Calculated properties

r2SCAN gives LaNiAgGa (R3m) a theoretical density of 7.593 g/cm3, a nearest-neighbor distance averaged over all atoms of 2.682 Å, a lattice parameter a of 4.352 Å, a cell length c of 15.01 Å and a mean distance between the silver site and the 10 closest atoms of 2.889 Å.